DFT results

## Sc2S3 (Fddd), interstitial Li, in the growth that favours it most
r²SCAN with HSE06 band edges results
formation energy (E_F = E_g/2): -0.96 eV

## rock-salt mercuric telluride (No. 225), (100) facet, HgTe termination above HgTe
r²SCAN+rVV10 results
out-of-plane displacement of outer mercury atoms (positive away from the slab centre): -0.06 Å
out-of-plane displacement of outer tellurium atoms (positive away from the slab centre): 0.10 Å

## CaSc4Rh5 (P4/mmm), (101) surface, ending in ScRh over ScRh and CaRh
r2SCAN meta-GGA results
surface energy per unit area: 2.00 J/m²

## B1 I1 N2 Sr2 (No. 11), (10-1) facet, 2 I termination above Sr, from the bulk band edges
r2SCAN meta-GGA results
ionization potential: 5.35 eV